stannite Cu2ZnGeSe4 in I-42m by HSE06 with spin–orbit coupling => n<sub>i</sub>(600 K) 1e+16 cm^-3, n<sub>i</sub>(900 K) 2.8e+17 cm^-3
ZnAl<sub>2</sub>Te<sub>3</sub>Se in P1 by r²SCAN with spin–orbit coupling => n<sub>i</sub>(900 K) 3.6e+14 cm^-3